Simulation summary

| Formula | Symmetry | Theory | per-atom electron population of the occupied N(2p) states | Occupied N 2p band center relative to the valence band maximum [eV] |
|---|---|---|---|---|
| C15H19NO4 | P-1 | r2SCAN+rVV10 | 3.7 | -6.38 |